DFT results

We ran r2SCAN meta-GGA on Y₃Ni₂In₃ in P6̄2m and found that its E_f is -0.54 eV/atom.

We ran r2SCAN meta-GGA on Sr₂ZrPt₄Ga₃ in P4̄m2 and found that its E_f is -0.94 eV/atom.

When Sr₂AuZn₃Ge₄ in P4̄m2 is calculated with r2SCAN meta-GGA, the E_f is -0.43 eV/atom.

We ran r2SCAN+rVV10 on V₂PTe₂ in R3̄m and found that its E_f is -0.60 eV/atom.

We ran r2SCAN meta-GGA on Ti₂Co₃Al in Cmmm and found that its E_f is -0.49 eV/atom.

When MoPd₆Ga in P4/mmm is calculated with r2SCAN meta-GGA, the E_f is -0.25 eV/atom.

We ran r2SCAN+rVV10 on C10H14 in P21/c and found that its E_f is 0.02 eV/atom.

We ran r2SCAN meta-GGA on Ir₃GeB in P2₁/m and found that its E_f is -0.16 eV/atom.

We ran r2SCAN meta-GGA on Ti₄Au₂In₅ in P2/m and found that its E_f is -0.29 eV/atom.

When Rb₂TlVSe₄ in I4̄2m is calculated with r2SCAN+rVV10, the E_f is -1.03 eV/atom.

When Ca₂(CN₂)I₂ in C2/m is calculated with r2SCAN+rVV10, the E_f is -1.38 eV/atom.

We ran r2SCAN+rVV10 on HgSn₂I₄ in R3̄m and found that its E_f is -0.39 eV/atom.

We ran r2SCAN meta-GGA on MgZn3 in P63/mmc and found that its E_f is -0.06 eV/atom.

When Sc₅TiCo₆ in Cmmm is calculated with r2SCAN meta-GGA, the E_f is -0.32 eV/atom.

We ran r2SCAN meta-GGA on Sc₆Rh₂In in Immm and found that its E_f is -0.63 eV/atom.

We ran r2SCAN+rVV10 on KLiReBr6 in P-31c and found that its E_f is -1.05 eV/atom.

We ran r2SCAN meta-GGA on Mg₂IrH₅ in I4mm and found that its E_f is -0.43 eV/atom.

We ran r2SCAN meta-GGA on BaInSn₄ in Immm and found that its E_f is -0.32 eV/atom.

We ran r2SCAN+rVV10 on NaAuI₂ in R3̄m and found that its E_f is -0.63 eV/atom.

When Sr2Pb2HoCu3O8 in P21/c is calculated with r2SCAN+U, the E_f is -2.01 eV/atom.

We ran r2SCAN+rVV10 on CaAg₃Cl₆ in P1̄ and found that its E_f is -1.24 eV/atom.

We ran r2SCAN meta-GGA on YAl₂Sn₂ in Cmcm and found that its E_f is -0.29 eV/atom.

When LaAgSn₂Se₄ in P2/m is calculated with r2SCAN+rVV10, the E_f is -0.90 eV/atom.

In the lab, YAlO3 (perovskite, Pnma) shows a formation enthalpy of -1813.4 kJ/mol (298 K). We ran r2SCAN meta-GGA on YAlO₃ in Pmc2₁ and found that its E_f is -3.56 eV/atom.